{"formula": "interstitial O near the interface of SiO2 on Si(110)", "case": "0.3 Å into the Si from interface 1, bonded to 3 Si at charge +2, bonded to 2 Si at charge 0", "xc": "DFT-HSE06", "remark": "one site in one model; a metastable level; its depth differs with its charge; this method missed its lab check", "transition level above valence band of Si (+2/+1) [eV]": 0.15, "transition level below conduction band of Si (+2/+1) [eV]": 0.98, "transition level above valence band of amorphous SiO2 (+2/+1) [eV]": 3.68, "transition level below conduction band of amorphous SiO2 (+2/+1) [eV]": 3.79}